Simulation summary

According to PBE0-D3(BJ)//ωB97X-D3(BJ), the gas-phase dissociative electron attachment e⁻ + Hf(NMe2)3(NSi2H6) → Hf(NMe2)3⁻ + NSi2H6 (remark: not checked against measurements) has a minimum energy thermochemically required for the reaction at 0 K of 4.90 eV.

At the PBE0-D3(BJ)//ωB97X-D3(BJ) level, the gas-phase dissociative ionization e⁻ + YCp2(SiH3) → YCp(SiH3) + Cp⁺ + 2 e⁻ (remark: not checked against measurements) shows a minimum energy thermochemically required for the reaction at 0 K of 12.87 eV.

At the B2GP-PLYP-D3(BJ)//ωB97X-D3(BJ) level, the gas-phase dissociative ionization e⁻ + BPhCl2 → BCl2⁺ + Ph + 2 e⁻ (remark: not checked against measurements) shows a minimum energy thermochemically required for the reaction at 0 K of 12.43 eV.

According to CCSD(T)//ωB97X-D3(BJ), the capture of a free electron by vapor-phase ZrF4(C2H4) with dissociation to ZrF4⁻ + C2H4 (remark: not checked against measurements) has a minimum energy thermochemically required for the reaction at 0 K of -0.24 eV.

According to PBE0-D3(BJ)//ωB97X-D3(BJ), the gas-phase dissociative electron attachment e⁻ + BMe2(hfac) → BMe2 + hfac⁻ (hfac: hexafluoroacetylacetonato) (remark: not checked against measurements) has a minimum energy thermochemically required for the reaction at 0 K of 1.53 eV.

According to r2SCAN-D4//ωB97X-D3(BJ), the gas-phase dissociative ionization e⁻ + W(CO)4(NCMe) → W(CO)3(NCMe)⁺ + CO + 2 e⁻ (NCMe: acetonitrile) (remark: not checked against measurements) has a minimum energy thermochemically required for the reaction at 0 K of 9.15 eV.

At the ωB97M-V//ωB97X-D3(BJ) level, the gas-phase dissociative electron attachment e⁻ + NiMe2(tmeda) → NiMe(tmeda) + CH3⁻ (tmeda: tetramethylethylenediamine) (remark: not checked against measurements) shows a minimum energy thermochemically required for the reaction at 0 K of 1.86 eV.

According to B2GP-PLYP-D3(BJ)//ωB97X-D3(BJ), the gas-phase dissociative electron attachment e⁻ + Ni(dmae)2 → Ni(dmae)⁻ + dmae (dmae: 2-dimethylaminoethoxo) (remark: not checked against measurements; a ground state's spin is unsure; an electronic state is unsure) has a minimum energy thermochemically required for the reaction at 0 K of 4.81 eV.